DFT results

[r²SCAN with HSE06 band edges] rhombohedral Zn₂SeS in R3m, aluminum incorporated on the zinc sublattice (AlZn), 3a site at (0, 0, 0): donor level (+/0) above Ev = 2.58 eV, donor ionization energy (+/0) = 0.03 eV
[r²SCAN] tetragonal Nb₄CoP(001) in P4/mcc, terminated by half a layer of CoP over 4 Nb: isotropic part of the surface stress tensor (positive for tension) = 1.9 N/m
[r²SCAN with HSE06 band edges] 4H-germanium in P6₃/mmc, substitutional aluminum impurity (AlGe), 4e position (0, 0, 0.09), grown under conditions most conducive to this defect: ΔHf (EF = E_VBM + Eg/2) = -0.05 eV
[r²SCAN] Sn2Nb2O7 in C2/m, (001) surface, ending in half a plane of Sn over O, from the bulk band edges: CBM depth below vacuum = 2.91 eV
[r²SCAN+rVV10] WTe2 in Pmn21, dilute Cu solute (remark: it replaces W; with a chemical potential of -0.34 eV for the replaced atom): enthalpy of solution from the pure element = 1.31 eV
[r²SCAN] Mg2Si2AsP3 in C2, (30-1) surface, ending in P over Mg2Si2AsP, from the bulk band edges: valence band maximum below the vacuum level = 5.68 eV
[r²SCAN] tetragonal CrCoPt₂(001) in P4/mmm, terminated by 2 Pt over CrCo: work function Φ = 5.07 eV
[r²SCAN+rVV10] orthorhombic BaMnS₂(010) in Cmcm, terminated by S over Ba: outward relaxation of surface S atoms relative to the slab center = -0.08 angstrom
[r²SCAN+rVV10 with HSE06 band edges] rhombohedral InSiTe in R-3m, fluorine incorporated on the tellurium sublattice (FTe), at the defect's most favorable μ limit: defect formation energy ΔHD,q (q = +1, EF = EV) = 0.72 eV, defect formation energy ΔHD,q (q = -1, EF = EV) = 1.90 eV
[r²SCAN] cuprite copper(I) oxide, sodium incorporated on the copper sublattice paired with nitrogen incorporated on the oxygen sublattice (NaCu–NO): binding energy Eb ((N_O-Na_Cu)[0] formed from N_O[0] + Na_Cu[0], positive = bound) = -0.53 eV, binding energy Eb ((N_O-Na_Cu)[−] formed from N_O[−] + Na_Cu[0], positive = bound) = -0.86 eV
[r²SCAN] orthorhombic ZnBe₂S₃ in Fdd2, small electron polaron (remark: no self-trapped carrier was found): trapping energy = 0.00 eV
[r²SCAN] CaSn0.75Zr0.25O3 in Pnma, random alloy: mean nearest-neighbour Sn–O distance = 2.07 angstrom, mean nearest-neighbour Zr–O distance = 2.09 angstrom
[r²SCAN] orthorhombic calcium metatantalate, neutral calcium vacancy (VCa), Ca-rich: formation energy of the unrelaxed defect = 12.11 eV, change in total magnetization = 2 μB
[r²SCAN+rVV10] La3ZnN in R-3c, (0001) surface, ending in half a plane of N over La3Zn: isotropic part of the surface stress tensor (positive for tension) = 0.7 N/m
[r²SCAN] tetragonal strontium magnesium molybdate in I4/m, small electron polaron: trapping energy = 0.33 eV, depth of the level below the bottom of the conduction band = 1.13 eV, structural distortion energy ΔE_dist = 0.80 eV
[HSE06] cubic Sc2O3 in Ia-3, vacancy of O next to a vacancy of Sc: binding energy Eb ((V_O-V_Sc)[−] formed from V_O[2+] + V_Sc[3−], positive = bound) = 2.56 eV, binding energy Eb ((V_O-V_Sc)[2−] formed from V_O[+] + V_Sc[3−], positive = bound) = 1.34 eV, binding energy Eb ((V_O-V_Sc)[3−] formed from V_O[0] + V_Sc[3−], positive = bound) = 0.15 eV